BaZnSb2 (P4/nmm), +2.4% biaxial strain in the (001) plane, other dimensions held | r²SCAN | energy relative to the unstrained cell: 11.41 meV/atom | mean in-plane stress, positive in tension: 2.377 GPa